Crystal; Space group; System; Theory; 50% thermal conductivity accumulation frequency at 100 nm grain size [cm-1]; 90% thermal conductivity accumulation frequency at 100 nm grain size [cm-1]
Cu1 Mg1 Se3 Y1; P2₁/m; at 300 K; r2SCAN meta-GGA; 52; 152
hexagonal Cs₂NaFeF₆; -; at 300 K; r²SCAN+U; 36; 112
aluminium cyclohexaphosphate (AlP₃O₉); -; at 600 K; r2SCAN meta-GGA; 104; 460
Bi1 O1 S2 Y1; P4/nmm; at 300 K; r²SCAN+rVV10; 97; 409